Calculated properties

formula  theory  remark  calculated insulator gap [eV]
a-Sc2Sn2O7/4H-SiC stack  dielectric-dependent PBE0  a learned potential made the glass  4.219